{"formula": "clean Mo(110) surface", "case": "band of the rock of CH3 bonded to three Mo (mixed with the Mo-C stretch of CH3 bonded to three Mo; the lower in wavenumber of 2 such; one mode per cell) at the reacting site after the step InMe3 → InMe2* + Me*, 1.1 nm² surface cell", "xc": "r2SCAN+rVV10", "remark": "such values missed their lab check in r2SCAN+rVV10; the product may have lower forms", "harmonic vibrational wavenumber ν̃ [1/cm]": 436}
{"formula": "amorphous In-Ga-Zn oxide (In:Ga:Zn = 3:2:1)", "case": "O atom (bonded to 2 In and 1 Ga; 3.39 Å from the defect) at an O vacancy (charge 0; the missing O was bonded to 1 In and 2 Ga; nearest metals Ga at 1.5 Å, In at 1.9 Å, Ga at 2.2 Å, Ga at 3.4 Å and Ga at 3.5 Å)", "xc": "DFT-r2SCAN", "remark": "not checked against measurements; a learned potential made the glass; with the core hole its sign may differ", "O 1s binding energy shift in the initial-state approximation, relative to the O mean in the pristine film [eV]": 0.07, "initial-state O 1s core-level binding energy shift relative to the same atom in the defect-free structure [eV]": 0.02}
{"formula": "gallium zinc oxide (amorphous, 1 Ga per 5 Zn)", "case": "O atom (bonded to 3 Zn at 1.82 to 1.91 Å), defect-free quenched configuration #7", "xc": "r2SCAN with semicore states", "remark": "such values missed their lab check; a learned potential made the glass", "oxygen-17 quadrupolar coupling C_Q [MHz]": 4.47}
{"formula": "regular O atom (as a self-trapping site) near the interface of amorphous HfO2 on amorphous InGaZn4O7", "case": "2.3 Å into the amorphous InGaZn4O7 from interface 2, at a site bonded to 1 Ga + 1 In + 1 Zn, Fermi level at the VBM of amorphous InGaZn4O7", "xc": "HISS", "remark": "one site in one model; not checked against measurements", "formation energy relative to the as-built neutral site at charge 0 [eV]": 0.01}
{"formula": "the reaction Ni(tmeda)* → Ni* + tmeda* on Al-terminated Ni2Al3(10-11)", "case": "tmeda: tetramethylethylenediamine", "xc": "optB88-vdW//rev-vdW-DF2", "remark": "the same calculation in rev-vdW-DF2 missed its lab check; the surface itself rearranges", "Ea from the adsorbed reactant [eV]": 1.35}
{"formula": "hydroxylated monoclinic HfO2(-111), with 2.3 terminal OH and 2.3 bridging OH per nm²", "case": "reaction O-H* + InCp → O-In* + CpH (first ligand exchange), 1.31 nm² cell", "xc": "r2SCAN+rVV10", "ZPE correction to E_ads (before reaction) [eV]": 0.03}
{"formula": "BAs:Se (F-43m, [Se] = 2.3×10²¹ cm⁻³, 6.25% of the As sublattice)", "case": "neutral dopants arranged periodically, fixed undoped r2SCAN cell, without spin-orbit interaction", "xc": "DFT-r2SCAN", "remark": "the same calculation in HSE06 missed its lab check", "theoretical band-gap change ΔEg for jellium electron doping of the pure host to the same carrier concentration [eV]": -0.019, "optical effective mass m*_opt of the dopant-free host with as many extra electrons and a uniform neutralizing background [m_e]": 0.404, "bare plasma energy of the jellium-doped host at the same electron density [eV]": 2.79}
{"formula": "a Ga vacancy near the interface of pseudomorphic Al0.25Ga0.75N on GaN(0001)", "case": "6.1 Å into the Al0.25Ga0.75N from interface 2, the N face, (000-1), of GaN against Al0.25Ga0.75N, at a site bonded to 4 N", "xc": "DFT-HSE06", "remark": "one site in one model; this method missed its lab check", "isotropic part of the 14N hyperfine tensor at the atom with the largest spin, charge state -1 [MHz]": 17.4}
{"formula": "excess oxygen atom in a-Cu50Ta50", "case": "in one cell, at the highest saddle of the easiest endless path, with nearby atoms Ta 1.98, Cu 2.02, Ta 2.06, Ta 2.18, Ta 2.46 Å away", "xc": "DFT-r2SCAN", "remark": "a learned potential made the glass", "AIM charge of O [e]": -1.29, "approximate V̄_O per atom [Å³]": 7.9, "displacement of the most displaced host atom (Cu) [Å]": 0.54}
{"formula": "ZnGaInO4", "sg": "No. 10", "case": "defect pair of a missing indium atom and a hydrogen interstitial defect, cation-ordered model, 6-fold O-coordinated In site, mean neighbour distance 2.19 Å, spin moment 1 μB at charge -1 and 0 μB at charge -2", "xc": "r2SCAN + one-dimensional multiphonon theory with HSE06 coupling", "remark": "from an extrapolated curve; near or past the s-wave limit, so it only shows fast capture; such values missed their lab check badly, and real capture can be far faster", "direct non-radiative multiphonon capture cross-section for holes at 300 K, defect initially in charge state -2 [cm²]": 1.4e-13}
{"formula": "monoclinic (P21/c) ZrO2 with Zn on 3.12% of the cation sites and compensating vacancies on 1.56% of the O sites", "case": "clamped to the polar phase's (001) plane at +2% biaxial strain, in its own lowest orientation, one quasi-random Zr31ZnO63 cell", "xc": "r2SCAN+rVV10", "mass density [g/cc]": 5.753, "effective polar phonon frequency [1/cm]": 347}
{"formula": "uncoated TiN(100) substrate", "case": "ordered monolayer of the thiol C6HF5S (R-SH → RS* + ½ H2, R = pentafluorophenyl), molecular coverage 2.8 nm⁻², 1 per periodic cell", "xc": "rev-vdW-DF2", "average number of bonds between adsorbate and surface, Nb [per molecule]": 3, "mean bond length between adsorbate S and surface Ti [Å]": 2.65, "adsorbate–surface F–Ti bond length [Å]": 2.62}
{"formula": "indium zinc oxide (amorphous, 2 In per 1 Zn)", "case": "O atom (bonded to 2 In and 2 Zn; to 1 In and 2 Zn without the defect; 3.53 Å from the defect) at an O vacancy holding one H (charge +1; as H on metal; the missing O was bonded to 2 In and 1 Zn; nearest metals Zn at 1.8 Å, In at 2.1 Å, In at 2.6 Å, In at 3.7 Å and Zn at 3.8 Å)", "xc": "DFT-r2SCAN", "remark": "not checked against measurements; a learned potential made the glass; includes a lasting rearrangement of the glass; without the cell's charged background, about 0.2 eV higher per unit of positive charge; with the core hole its sign may differ", "O 1s binding energy shift in the initial-state approximation, relative to the O mean in the pristine film [eV]": 0.23, "initial-state O 1s core-level binding energy shift relative to the same atom in the defect-free structure [eV]": 0.48}
{"formula": "gaseous Ru(CO)4", "case": "name: tetracarbonylruthenium", "xc": "binary-encounter-Bethe (BEB) theory on G0W0 levels//ωB97X-D3(BJ)", "remark": "not checked against measurements", "Maxwellian-averaged ionization rate coefficient at an electron temperature of 2 eV [m³/s]": 7.5e-16, "Maxwellian-averaged ionization rate coefficient at an electron temperature of 3 eV [m³/s]": 4.6e-15, "Maxwellian-averaged ionization rate coefficient at an electron temperature of 5 eV [m³/s]": 2.5e-14, "Maxwellian-averaged ionization rate coefficient at an electron temperature of 10 eV [m³/s]": 1.2e-13}
{"formula": "indium zinc oxide (amorphous, 1 In per 5 Zn)", "case": "Zn atom (bonded to 4 O; 3.25 Å from the defect) at an O vacancy (charge +2; the missing O was bonded to 4 Zn; nearest metals Zn at 1.7 Å, Zn at 2.4 Å, Zn at 2.7 Å, Zn at 2.9 Å and In at 3.1 Å)", "xc": "DFT-r2SCAN", "remark": "such values missed their lab check; a learned potential made the glass; includes a lasting rearrangement of the glass", "QCC C_Q for Zn-67 [MHz]": -16.1, "asymmetry parameter η of the electric field gradient tensor": 0.86}
{"formula": "reaction Ru(hfac)2(CO)2* → Ru(CF3C(O)CC(CF3)O)(hfac)(CO)2* + H* on Ru(0001) precovered with 12.6 Si per nm²", "case": "1.59 nm² cell, hfac: hexafluoroacetylacetonate", "xc": "optB88-vdW//rev-vdW-DF2", "remark": "the same calculation in rev-vdW-DF2 missed its lab check on clean surfaces' barriers; the layer has a lower arrangement that the search missed; the layer rearranges into a lower form than its reference; the search may have missed a lower arrangement of the layer; the clean surface was searched harder than the layer", "TS energy shift, covered minus clean surface, gas-referenced [eV]": 1.52}
{"formula": "interstitial O near the interface of amorphous HfO2 on amorphous In2O3", "case": "2.3 Å into the amorphous In2O3 from interface 2, bonded to 1 In + 1 O at charge +2, bonded to 3 In at charge -2", "xc": "DFT-HSE06", "remark": "one site in one model; one charge is only metastable; the glass itself may hold the carrier; the defect moves or rebonds away from this site; not converged with the cell's size; its depth differs with its charge; this method missed its lab check", "0/-1 CTL referenced to the VBM of amorphous In2O3 [eV]": 2.27, "thermodynamic transition level (0/-1), energy below the conduction band minimum of amorphous In2O3 [eV]": -0.23, "0/-1 CTL referenced to the VBM of amorphous HfO2 [eV]": 2.30, "thermodynamic transition level (0/-1), energy below the conduction band minimum of amorphous HfO2 [eV]": 3.25}
{"formula": "R3m-structured InGaZnO4 with 7.7×10²⁰ Pb atoms per cubic centimeter in place of 6.25% of its Ga atoms", "case": "non-SOC calculation, crystal with distinct Ga and Zn layers, ordered array of charge-neutral dopants, undoped lattice constants from r2SCAN", "xc": "TASK on r2SCAN geometries", "remark": "not checked against measurements; one dopant per cell can't show mixed charge states", "free carriers per dopant in the host bands": 0.00}
{"formula": "WC", "sg": "No. 187", "case": "sulfur interstitial defect, S_C plus the kicked-out C atom, p_S2 = 1 bar, competing compounds not considered", "xc": "RPBE on rescaled r2SCAN geometries", "remark": "not checked against measurements", "common logarithm of the equilibrium S-to-host atom ratio in solid solution at 100 °C": -79.1, "common logarithm of the equilibrium S-to-host atom ratio in solid solution at 400 °C": -46.0, "common logarithm of the equilibrium S-to-host atom ratio in solid solution at 800 °C": -30.6}
{"formula": "clean Rh(111) surface", "case": "surface Rh atom (bonded to 9 Rh, and to 2 C of the adsorbate; 0.2 Å above the adsorbate-free surface's top heavy atom; one of 2 alike) beside intact adsorbed CoCp2, adsorbed at a surface density of 1.01 × 10¹⁴ per cm²", "xc": "r2SCAN on r2SCAN+rVV10 geometries", "remark": "partly dissociated, with a bond stretched by over 18%; includes a rearrangement of the slab", "atoms-in-molecules (AIM) charge on Rh in the ground state [e]": 0.06, "final-state Bader charge of Rh, including the core-hole charge [e]": -0.06}
{"formula": "SiO2 on InGaZnO4 (both amorphous, model 2)", "case": "In atom (bonded to 1 N at 2.10 Å and 4 O at 2.14 to 2.18 Å; bonded to the added N; 0.1 Å into the amorphous InGaZnO4 from the interface) at an O vacancy with added N (charge 0; spin moment 1 μB; 1.8 Å into the amorphous SiO2 from the interface) in a stack", "xc": "r2SCAN ΔSCF on HSE06 geometries", "remark": "atoms' shifts narrowly missed their lab check; one small model of the interface; the mean of any spin-split line", "In 3d core-level shift (CLS) referenced to the same atom in the defect-free cell [eV]": -0.20}
{"formula": "ordered Mg0.75Cd0.25Te", "sg": "No. 215", "case": "boron on the tellurium site, alloy with an ordered atomic arrangement", "xc": "DD-RSH-CAM", "remark": "a further charge may be stable", "lowest stable charge state q [e]": -2}
{"formula": "gallium zinc oxide (amorphous, 2 Ga per 1 Zn)", "case": "O atom (bonded to 1 Ga and 3 Zn; 3.10 Å from the defect) at an O vacancy holding two H (charge +2; as one H on metal and a hydroxyl; the missing O was bonded to 2 Ga and 1 Zn; nearest metals Ga at 1.8 Å, Ga at 1.9 Å, Zn at 3.2 Å, Ga at 3.4 Å and Ga at 3.5 Å)", "xc": "HSE06 on r2SCAN geometries", "remark": "such values missed their lab check; a learned potential made the glass", "oxygen-17 quadrupolar coupling C_Q [MHz]": 3.57}
{"formula": "(2×1)-reconstructed Si(100) surface with one H per dimer atom, to which 0.8 HF per nm² are then added", "case": "recoil ejection of H from the surface, 3.705 eV H recoil perpendicular to and away from the surface, site 0.01 Å below the outermost atom, 1 H–Si surface bond, cell area 1.18 nm², 0 K, one run", "xc": "r2SCAN molecular dynamics", "restoring force on the hydrogen atom at t = 2.13 fs [eV/Å]": 2.90, "restoring force on the hydrogen atom at t = 4.93 fs [eV/Å]": 2.40, "restoring force on the hydrogen atom at t = 9.13 fs [eV/Å]": 0.81, "restoring force on the hydrogen atom at t = 15.16 fs [eV/Å]": 0.34}
{"formula": "Si2N2O", "case": "O PKA, sinoite structure, axes c < b < a, PKA bonded to 2 Si, 200-atom supercell, 0 K, recoil about 3° off the line of one of its bonds, towards that neighbour, 3° from the nearest bond direction, 84° from the c axis, impact parameter 0.1 Å to the Si atom 1.6 Å ahead, single trajectory at 51.4 eV PKA energy", "xc": "DFT-r2SCAN", "remark": "not checked against measurements; the pseudopotentials are a few % off in the closest collision", "trajectory maximum of E_pot − E_pot(perfect crystal) [eV]": 40.14}
{"formula": "AlN", "case": "defect pair of germanium on the aluminum site and lithium on the aluminum site, charge +1, spin 1, about C1 symmetry, nucleus: Al with 4 N at 1.87 to 1.89 Å, 1.89 Å from the atom with the most spin, mean of 2 alike", "xc": "PBEsol on HSE06 geometries", "remark": "the ground state is unsure; the isotropic part lacks core polarization", "²⁷Al Fermi contact coupling A_iso [MHz]": -9.82, "b(²⁷Al) = (A∥ − A_iso)/2 [MHz]": 0.49}
{"formula": "gaseous Mo(O2CH)3", "case": "name: tris(formato)molybdenum", "xc": "binary-encounter-Bethe (BEB) theory on G0W0 levels//ωB97X-D3(BJ)", "remark": "not checked against measurements", "total ionization cross section at an incident electron energy of 70 eV [Å²]": 19.6, "total ionization cross section at an incident electron energy of 100 eV [Å²]": 20.1, "total ionization cross section at an incident electron energy of 200 eV [Å²]": 17.2, "total ionization cross section at an incident electron energy of 500 eV [Å²]": 10.7, "total ionization cross section at an incident electron energy of 1000 eV [Å²]": 6.64}
{"formula": "Ce(C7H4O3)(H2O)6⁺ (aq)", "case": "square antiprismatic, doublet, ligand bound by 1 carboxyl O and 1 phenolic O; ligand, in any protonation state: salicylate", "xc": "ωB97M-V/SMD//B3LYP-D4 with no outer waters", "net atomic charge of cerium from intrinsic atomic orbitals [e]": 1.42, "intrinsic atomic orbital charge on the salicylate ligand [e]": -1.30, "average intrinsic atomic orbital (IAO) charge per coordinated water molecule [e]": 0.15, "charge of the most positive hydrogen atom in the intrinsic atomic orbital basis [e]": 0.427, "electron spin population at the cerium centre": 1.01}
{"formula": "a 4-atom Re cluster on β-Si3N4(10-10) with 4.5 NH2 and 4.5 NH per nm²", "case": "lowest form found, unreacted with the surface", "xc": "DFT-PBEsol", "remark": "the same calculation in r2SCAN+rVV10 missed its lab check; may include a change of the surface itself; rests on an intact structure that is metastable against reacting with the surface", "Eb/n relative to isolated adatoms (positive = attractive) [eV]": 4.29, "ΔE per atom relative to bulk metal [eV]": 3.82, "average binding energy per atom of the supported cluster, free-atom reference (positive = bound) [eV]": 4.96, "energy to split into supported clusters of 2 and 2 atoms [eV]": 5.66}
{"formula": "Ru_Al substitutional defect at the Σ7 (321)[-111] symmetric tilt GB in NiAl (CsCl type)", "case": "solute on the most highly compressed Al site, 0.92 nm² of boundary per solute atom", "xc": "DFT-r2SCAN", "remark": "not checked against measurements", "segregation energy relative to a substitutional site in bulk NiAl (negative = favorable segregation) [eV]": -0.36}
{"formula": "(10-11)-oriented TaLiO3 surface", "sg": "No. 161", "case": "LiNbO3-type, stepped cut, 16.9 Å slab, 5.47 × 9.09 Å cell with a 86° angle, one face, O 0.09 Å deeper than the outermost atom", "xc": "DFT-r2SCAN", "remark": "may depend on the slab's thickness; the slab may have begun to change phase, so it may depend on the thickness", "partial charge from Bader analysis [e]": -1.13, "minimum O-Ta distance [Å]": 1.768}
{"formula": "ordered Hf0.5Zr0.5O2", "sg": "No. 7", "case": "defect pair of fluorine on the oxygen site and lanthanum on the hafnium site, polar orthorhombic phase, Hf and Zr in alternate (001) planes, charge 0, on the O site with 2 Hf at 2.04 to 2.13 Å and 1 Zr at 2.17 Å, atom: O with 1 Zr at 2.03 Å, 1 Hf at 2.06 Å and 1 La at 2.21 Å, 2.2 Å from the defect", "xc": "DFT-r2SCAN", "QTAIM atomic charge of O in the ground state [e]": -1.31, "Bader charge difference Δq of O (defective minus pristine crystal) [e]": 0.01}